Simulation summary

CH3CH(a) → CH3C(a) + H(a) on the (110) face of CsCl-prototype RuSi terminated by both Ru and Si
functional: r²SCAN+rVV10//rev-vdW-DF2
remark: not checked against measurements
ΔE of reaction with adsorbates at infinite separation: -0.10 eV

pristine Mo(110), MoOF4 adsorbed on a full inhibitor layer of acetylacetone (enol) (bound by Hacac → C5H7O2* + ½ H2; 3.3 per nm²), less one molecule per cell,, simulation cell cross-section 1.54 nm²
functional: transition-state theory on rev-vdW-DF2//r²SCAN+rVV10
remark: not checked against measurements; its electronic state is in doubt; with estimated vibrations
Arrhenius activation energy for molecular desorption (400 °C): 2.49 eV
log10 of the rate constant for non-dissociative desorption in s⁻¹ at 250 °C: -6.9
log10 of the rate constant for non-dissociative desorption in s⁻¹ at 400 °C: -1.5
log10 of the rate constant for non-dissociative desorption in s⁻¹ at 550 °C: 1.9

bare (100) face of TiN, reaction [C4H9O3P]H* + MoCl5 → [C4H9O3P]MoCl4* + HCl at a full inhibitor layer of butylphosphonic acid (bound by BuPO3H2 → PC4H10O3* + ½ H2; 5.6 per nm²), less one molecule per cell,, simulation cell cross-section 1.78 nm²
functional: rev-vdW-DF2//r²SCAN+rVV10
remark: not checked against measurements; other bonds change too; the separated products may be too high
reaction energy between isolated reactants and isolated products: -0.30 eV

OH-terminated amorphous HfO2 (6.7 OH nm⁻²), reaction O-H* + RuCp2 → O-Ru(C5H5)* + CpH (RuCp2 = bis(cyclopentadienyl)ruthenium), supercell area 1.19 nm², p_gas = 10 Pa
functional: transition-state theory on r²SCAN+rVV10
remark: this method missed its lab check on sticking probabilities; one patch of a glass that a learned potential made
log10 of the net turnover frequency in s⁻¹ at 150 °C, neglecting competing reactions: -13.9
log10 of the net turnover frequency in s⁻¹ at 250 °C, neglecting competing reactions: -11.1
log10 of the net turnover frequency in s⁻¹ at 350 °C, neglecting competing reactions: -9.3
log10 of the net turnover frequency in s⁻¹ at 450 °C, neglecting competing reactions: -8.1

AlH2(N(CH3)3)* on mixed Al/Ni-terminated NiAl(110)
functional: r²SCAN+rVV10//rev-vdW-DF2
remark: the same calculation in rev-vdW-DF2 missed its lab check
E_form using solid Al and CH4, NH3 and H2 gases as references: 0.87 eV

gas-phase dissociative electron attachment e⁻ + GaMe(Me-amd) → Ga(Me-amd)⁻ (rearranged) + CH3, Me-amd: N,N'-dimethylacetamidinato
functional: r²SCAN-D4//ωB97X-D3(BJ)
remark: not checked against measurements
thermodynamic threshold energy at 0 K: 1.38 eV

bare (110) face of RuAl, Mo atom (bonded to 5 Cl, and to Al of the surface) of intact adsorbed MoCl5, surface coverage 1.00 nm⁻²
functional: r²SCAN ΔSCF on r²SCAN+rVV10 geometries
remark: not checked against measurements; at best metastable, as a reacted form is lower; about the mean of a spin-split line; less sure for a transition metal in a compound
initial-state part of the Mo 3d5/2 shift (relative to Mo bonded to 6 C in gaseous hexacarbonylmolybdenum, after adding the adsorbate-free surface's work function): 1.54 eV

CH3C(C)CH2 adsorbed on the Ru(10-15) surface
functional: rev-vdW-DF2
remark: this method missed its lab check
formation energy referenced to gas-phase CH4 and H2: 2.12 eV

a-InGaZnO4 obtained at a quenching rate of 270 K ps⁻¹, O atom (bonded to 1 In and 2 Ga; 3.86 Å from the defect) at an O vacancy (charge +2; the missing O was bonded to 1 In and 2 Ga; nearest metals Ga at 2.1 Å, In at 2.2 Å, Ga at 2.4 Å, Zn at 3.0 Å and Ga at 3.0 Å)
functional: LAK on r²SCAN geometries
remark: such values missed their lab check; a learned potential made the glass; includes a lasting rearrangement of the glass
¹⁷O quadrupolar coupling constant C_Q: 4.50 MHz

Co(iPr-dad)2/purge/SiH3Cl/purge thermal ALD sequence for CoSi2 on CoSi2(111) (Si termination), doses: 10 Pa for 2 s then 100 Pa for 10 s, with 5 s purges, iPr-dad: 1,4-diisopropyl-1,4-diazabutadiene
functional: a mean-field microkinetic model on rev-vdW-DF2 (worse than guessing on published processes)
remark: this model missed its lab check; growth from the precursor alone may be false; the model has no sink for the precursor's carbon, so any that stays limits growth; no growth of CoSi2, with solid Si3N4 favoured; that may be false, as this functional puts deposition too far uphill
net Co loading per cycle at T = 200 °C: 0.00 atoms/nm²
net Si loading per cycle at T = 200 °C: 0.00 atoms/nm²
net Co loading per cycle at T = 300 °C: 0.00 atoms/nm²
net Si loading per cycle at T = 300 °C: 0.00 atoms/nm²
net Co loading per cycle at T = 400 °C: 0.00 atoms/nm²
net Si loading per cycle at T = 400 °C: 0.00 atoms/nm²

IrAl in Pm-3m, No. 221, V_Al center
functional: r²SCAN
relaxation volume in a 216-site supercell: -7.9 Å3
distance from the vacancy to the nearest Ir atom: 2.60 Å

SiHI3_ads → SiHI2_ads + I_ads on silicon-terminated NbSi2(10-12)
functional: harmonic transition-state theory on optB88-vdW//rev-vdW-DF2
remark: the same calculation in rev-vdW-DF2 missed its lab check on barriers; the barrier may be too low, as DFT didn't follow the whole path
log10 of the reverse rate constant in s⁻¹ at 300 °C, per site at unit coverages: 6.1
common logarithm of the reaction probability per molecule striking the surface from the gas at 300 °C: 0.0

first transition state in the aqueous oxidation of the Ge-Si bond of GeH3-SiH3 (a cluster model of SiGe) by HO2⁻, 3 further explicit waters, etchant at 1 mol/L, multistep oxidation; at this point: Si-O forms
functional: ωB97M-V/SMD//B3LYP-D4
Wiberg bond index of the Ge–Si bond to the leaving group: 0.99
net atomic charge of the germanium centre from intrinsic atomic orbitals: 0.21 e
partial charge on the leaving silicon from intrinsic atomic orbital analysis: 0.48 e

an isolated pair of neutral P and Zn atoms, lowest electronic state found, head-on collision, by centre-of-mass energy
functional: scalar-relativistic ωB97M-V
remark: not checked against measurements
distance of closest approach at 1000 eV: 0.4774 Å
distance of closest approach at 3000 eV: 0.3189 Å

Si(100)(2×1) with two F atoms per dimer (one on each Si), etch step F2(g) → F (on a further Si and a further Si) + F (on the site's neighbour Si), with the surface's Si-Si parted (the first reaction of F2 near the C-Si back bond of (*Si)2(*SiF)CF; C in place of the reacting Si atom), supercell cross-section 1.18 nm²
functional: rev-vdW-DF2//r²SCAN+rVV10
remark: not checked against measurements
adsorption energy ΔE_ads of the unreacted species (more negative = more strongly bound): -0.10 eV
reaction energy ΔEr (product relative to isolated reactants): -5.82 eV

α-cristobalite SiO2(101) with 4.9 single silanols per nm², reaction O-Hf(OEt)3* + H2O → O-Hf(OH)(OEt)2* + EtOH (co-reactant's ligand exchange; following O-H* + Hf(OEt)4 → O-Hf(OEt)3* + EtOH; the grafted Hf is bonded to one O and one OH of the surface), 1.63 nm² cell
functional: rev-vdW-DF2//r²SCAN+rVV10
remark: r2SCAN+rVV10 missed its lab check on barriers
transition-state energy relative to the adsorbed state: 0.32 eV
relative energy of the transition state (zero = separated reactants): -0.47 eV
reverse reaction barrier relative to the adsorbed product state: 0.16 eV
overall energy barrier including desorption (largest rise from any state to a later one): 1.21 eV

NiO (100) surface, no adsorbates, reaction Ni* + 2 CH3COOH(g) → Ni vacancy holding 2 H + Ni(CH3COO)2(g) at a top Ni atom (originally bonded to 5 O), 1.38 nm^2 surface supercell
functional: r²SCAN+rVV10
remark: this method missed its lab check on which materials etch; a structure isn't fully relaxed; another spin state is close in energy
ΔE_overall per atom removed: 0.85 eV

Zn and Ta co-doped wurtzite GaN (33.3% and 16.7% of cation sites, respectively), 0 GPa, one Ga24Zn16Ta8N48 quasirandom supercell, spatially uniform +P to −P switching through P6_3/mmc
functional: r²SCAN+rVV10
remark: not checked against measurements
barrier height for polarization switching: 210.1 meV per formula unit
energy difference between the reversed and initial states at fixed dopant positions: -6.9 meV per formula unit
spontaneous polarisation along c, taken as half the switched charge: 122.3 μC/cm²

the gas-phase protolysis MoOCl3 + CH3OH → MoO(CH3O)Cl2 + HCl
functional: collision-limit rate theory on CCSD(T)//ωB97X-D3(BJ)
remark: the same calculation in ωB97M-V missed its lab check on rates; no saddle was found, and the real rate may be far lower
upper limit to log₁₀ k at 100 °C (high-pressure limit, k in cm³ molecule⁻¹ s⁻¹): -10.3
upper limit to log₁₀ k at 200 °C (high-pressure limit, k in cm³ molecule⁻¹ s⁻¹): -10.3
upper limit to log₁₀ k at 300 °C (high-pressure limit, k in cm³ molecule⁻¹ s⁻¹): -10.3
upper limit to log₁₀ k at 400 °C (high-pressure limit, k in cm³ molecule⁻¹ s⁻¹): -10.3

LiF(100), reaction Li* + F* + C2H6(g) → Li(C2H5)* + HF(g) at a top Li atom (originally bonded to 5 F), 1.18 nm² cell
functional: ωB97M-V//r²SCAN+rVV10
remark: not checked against measurements
energy of reaction for ligand uptake: 3.78 eV

aqueous oxidation of the Ge-Ge bond of GeH(SiH3)2-GeH3 (a cluster model of SiGe) by peracetic acid, +3 explicit H2O, 1 M etchant, 1-step oxidation
functional: LC-ωPBE-D3(BJ)/SMD//B3LYP-D4
remark: this method missed its lab check; B3LYP-D4 and ωB97M-V disagree, so the saddle may be misplaced; ωB97M-V's barriers for Ge and SiGe are far above those from measured etch rates
Gibbs free energy of activation ΔG‡ at 25 °C for the greatest climb from the reactants or any previously reached minimum: 183.8 kJ mol⁻¹
log10 of the reaction rate per bond in 1/s from the Eyring equation at 25 °C with 1 M etchant: -19.4

Pt adatom on suspended graphene with a 5-7 tilt grain boundary (misorientation angle 21.8°)
functional: HSE06+rVV10 on r²SCAN+rVV10 geometries
remark: the same calculation in r2SCAN+rVV10 missed its lab check
E_sheet + E_free atom − E_sheet+atom at the most stable site: 2.01 eV
saddle-point energy for permeation relative to the free atom: 3.62 eV
energy at the most stable site relative to an adatom on the pristine sheet: -0.41 eV
energy relative to an adatom on the pristine sheet at the transition state for passing through: 5.22 eV

anatase (TiO2)_8 containing 4 substitutional Sn at Ti positions, single quasirandom P2221 supercell at zero stress, a ≤ b along the ideal anatase axes, single-domain state at 0 K with strain held fixed
functional: r²SCAN+rVV10 with PBEsol's Born charges and ε∞
remark: this method missed its lab check
orientationally averaged static dielectric constant: 47.1
static εr (E ∥ a): 63.6
static permittivity in the b direction: 63.6
zero-frequency relative permittivity for E ∥ c: 14.2

monoclinic P21/c ZrO2 doped with 6.25% Si on the cation sites, lattice-matched to the polar phase's (111) plane under -1% biaxial strain, own minimum-energy orientation, cation disorder from a single Zr30Si2O64 SQS
functional: r²SCAN+rVV10
remark: not checked against measurements; the monoclinic phase is strongly distorted
shortest axis of the pseudocubic unit cell: 5.045 Å
intermediate-length cell edge in the pseudocubic setting: 5.203 Å
longest pseudocubic lattice parameter: 5.396 Å